Computed values

- V_O with 2 added H near the a-ZrO₂/a-Al₂O₃ interface, 0.1 Å into the a-Al₂O₃ from interface 1: HSE06 hybrid DFT (remark: one site in one model; not checked against measurements) Eb (positive = bound) vs. 2 isolated interstitial H atoms 5.8 Å into a-ZrO₂, EF at the CBM of a-ZrO₂ -0.46 eV